DFT results

DFT (PBE) gives Ca3TiCAs2 (space group P-6m2) a DOS within ~0.4 eV of EF of 0.605 states/eV per atom and a maximum spin magnetic moment on a single atom of 0.565 μ_B.

DFT (PBE) gives Co3Ni3P2As4 (space group Cm) a DOS within ~0.4 eV of EF of 0.466 states/eV per atom.

GFN1-xTB (tight binding) gives TaWMo2Se8 (space group P3m1) ((0001) in-plane biaxial strain of -2%) a DOS within ~0.4 eV of EF of 0.297 states/eV per atom, a ΔE vs. the undeformed cell of 8.513 meV/atom and an average in-plane normal stress (+ tensile, − compressive) of -3.628 GPa.

Measurements on MnPt (P4/mmm) find an ordered moment of 4.3 μB (for Mn, atomically ordered). DFT (PBE) predicts that L10 MnPt (remark: doubtful: the run may have ended in a false, metastable or unconverged electronic or spin state) has a DOS within ~0.4 eV of EF of 0.460 states/eV per atom and a maximum spin magnetic moment on a single atom of 4.053 μ_B.

DFT (LDA) predicts that TaWS2Se2 (space group P3m1) has a DOS within ~0.4 eV of EF of 0.347 states/eV per atom.

DFT (PBE) gives Sn5Si9 (space group R3m) (+1.2% uniaxial strain parallel to [11-20]) a DOS within ~0.4 eV of EF of 0.070 states/eV per atom, a ΔE vs. the undeformed cell of 1.098 meV/atom and a tension-positive uniaxial stress of 1.155 GPa.

vdW-DF-C09 gives CoNi3Si8 (space group C2/m) ((100) in-plane biaxial strain of -1%) a DOS within ~0.4 eV of EF of 0.203 states/eV per atom, a ΔE vs. the undeformed cell of 2.471 meV/atom and an average in-plane normal stress (+ tensile, − compressive) of -3.229 GPa.

WC gives ZnSb2 (space group Pa-3) a DOS within ~0.4 eV of EF of 0.496 states/eV per atom.

DFT (LDA) predicts that W3ZrSSe7 (space group P3m1) has a DOS within ~0.4 eV of EF of 0.203 states/eV per atom.

r²SCAN+D3(BJ) gives Mo3ReS6Se2 (space group Cm) (shear strain of +4.5% between the [100] and [010] directions) a DOS within ~0.4 eV of EF of 0.261 states/eV per atom, a ΔE vs. the undeformed cell of 2.289 meV/atom and a shear stress component of 0.833 GPa.

DFT (LDA) predicts that TaWMo2Ge4Si4 (space group Imm2) has a DOS within ~0.4 eV of EF of 0.301 states/eV per atom.

DFT (r2SCAN) predicts that FeZn13 (space group C2/m) has a DOS within ~0.4 eV of EF of 0.285 states/eV per atom.

DFT (LDA) predicts that Hf2ZrNbO8 (space group Pmm2) ((001) in-plane biaxial strain of +0.8%) (remark: doubtful) has a DOS within ~0.4 eV of EF of 0.303 states/eV per atom.

When unstrained Fe (γ (fcc), Fm-3m) is measured, the ordered moment is 0.7 μB (for Fe, approximate, metastable γ-Fe at low temperature). DFT (LDA) gives Fe (space group I4/mmm) ((001) in-plane biaxial strain of +2.4%) a DOS within ~0.4 eV of EF of 1.587 states/eV per atom and a maximum spin magnetic moment on a single atom of 1.210 μ_B.

DFT (LDA) predicts that WTa5N6 (space group C2/m) has a DOS within ~0.4 eV of EF of 0.301 states/eV per atom.

WC predicts that TiMoN2 (space group P3m1) has a DOS within ~0.4 eV of EF of 0.404 states/eV per atom.

DFT (PBEsol) gives ScRh6AsP3 (space group P-6) a DOS within ~0.4 eV of EF of 0.479 states/eV per atom.

DFT (PBE) gives MoReS4 (space group P-3m1) (under 4 GPa pressure) a DOS within ~0.4 eV of EF of 0.424 states/eV per atom.

DFT (r2SCAN) predicts that Co3Ru2Si10 (space group I4/mmm) has a DOS within ~0.4 eV of EF of 0.381 states/eV per atom.

DFT (r2SCAN) predicts that Hf3Al3C5 (space group P63/mmc) ((10-10) in-plane biaxial strain of -1%) has a DOS within ~0.4 eV of EF of 0.075 states/eV per atom, a ΔE vs. the undeformed cell of 3.719 meV/atom and an average in-plane normal stress (+ tensile, − compressive) of -4.958 GPa.

LDA+SOC predicts that cubic Mn3Ga (space group Fm-3m) (spin polarisation off) has a DOS within ~0.4 eV of EF of 1.650 states/eV per atom.

DFT (LDA) gives AuAg (space group R-3m) a DOS within ~0.4 eV of EF of 0.319 states/eV per atom.

DFT (r2SCAN) gives Be3MnAu3Hg (space group R3) a DOS within ~0.4 eV of EF of 0.249 states/eV per atom and a maximum spin magnetic moment on a single atom of 3.966 μ_B.

DFT (PBE) predicts that WVSe2Te2 (space group P3m1) (lattice fixed to that of WMoSe2Te2) has a DOS within ~0.4 eV of EF of 0.306 states/eV per atom, a spin polarization around the Fermi energy of -24.65 % and a maximum spin magnetic moment on a single atom of 1.214 μ_B.

DFT (r2SCAN) gives TiMo2ReS8 (space group P3m1) (lattice fixed to that of ZrMo2ReS8) (remark: doubtful) a DOS within ~0.4 eV of EF of 0.238 states/eV per atom and a spin polarization around the Fermi energy of 36.17 %.

DFT (PBEsol) gives ordered Si1.5Ge0.5C (space group P3m1) (under 6 GPa pressure) a DOS within ~0.4 eV of EF of 0.177 states/eV per atom.

DFT (PBE) gives WHf3S4Te4 (space group P3m1) (on the lattice of WMo3S4Te4) a DOS within ~0.4 eV of EF of 0.574 states/eV per atom.

DFT (LDA) predicts that TiTaNbN3 (space group Pmm2) (+1% uniaxial strain parallel to [001]) has a DOS within ~0.4 eV of EF of 0.431 states/eV per atom.

vdW-DF-C09 gives ordered Sn0.5Ge3.5Pb3 (space group C2) a DOS within ~0.4 eV of EF of 0.152 states/eV per atom.

DFT (LDA) gives Pt8GeSi7 (space group Cm) (+1% biaxial strain in the (010) plane) a DOS within ~0.4 eV of EF of 0.270 states/eV per atom.

DFT (PBEsol) predicts that Ta2NbCo9 (space group P-3m1) (under 5 GPa pressure) has a DOS within ~0.4 eV of EF of 1.051 states/eV per atom.

DFT (PBE) gives CuZnO2 (space group P-4m2) a DOS within ~0.4 eV of EF of 0.615 states/eV per atom, a spin polarization around the Fermi energy of -50.20 % and a maximum spin magnetic moment on a single atom of 0.540 μ_B.